Simulation summary

the reaction Rh(CH2CHCH2)* → Rh* + CH2CHCH2* on Si-terminated MnP-type RhSi(011) (axes b < a < c) precovered with 15.2 Si per nm², 1.58 nm² cell | rev-vdW-DF2 (remark: the saddle has no imaginary mode on a rigid slab; the surface itself rearranges) | Rh-C distance in the transition state (breaking bond): 3.50 Å | net Bader charge on the adsorbate in the transition state: -1.55 e | zero-point correction to the forward barrier: -0.03 eV
Rh(CH₂CHCH₂)₃(ads) → Rh(CH₂CHCH₂)₂(ads) + CH₂CHCH₂(ads) on H-covered Rh(111), initial H coverage 5.1 atoms nm⁻², 1.57 nm² cell | rev-vdW-DF2 (remark: DFT didn't follow the whole path) | Rh-C distance in the transition state (breaking bond): 2.78 Å | magnitude of the transition state's imaginary frequency (rigid slab): 81 cm-1 | net Bader charge on the adsorbate in the transition state: -0.15 e